Calculated properties

According to DFT (r2SCAN), CoIr2Al3 [P4/mmm] has a net magnetic moment μ of 0.00 μB/atom.
According to DFT (r2SCAN), Gd3SbO3 [C2/m] has a maximum integrated spin magnetization within an atomic sphere of 6.86 μ_B.
At the DFT (r2SCAN) level, NbRh2Pd2 [Cmcm] shows a ⟨q_Bader⟩(Nb) of 1.50 e, a ⟨q_Bader⟩(Rh) of -0.48 e and a ⟨q_Bader⟩(Pd) of -0.27 e.
According to r2SCAN+U, V7Sb3O24 [P1] has a magnetization of 0.044 T.
At the DFT (r2SCAN) level, Cr2P [Pnma] shows a mean Cr Bader volume of 10.7 Å^3 and a mean P Bader volume of 17.0 Å^3.
At the hybrid DFT (HSE06) level, La2NiGaO6 [P21/c] shows a maximum absolute site-projected moment within Ni spheres of 0.93 μ_B.
At the r2SCAN+U level, Mg14FeVO16 [P4/mmm] shows a ⟨q_Bader⟩(Mg) of 1.74 e, a ⟨q_Bader⟩(Fe) of 1.39 e, a ⟨q_Bader⟩(V) of 1.45 e and a ⟨q_Bader⟩(O) of -1.70 e.
According to DFT (r2SCAN), BiPt3O6 [Cmmm] has an elastic stiffness constant C44 of 44.7 GPa, an elastic stiffness constant C55 of 44.9 GPa and an elastic stiffness constant C66 of 87.7 GPa.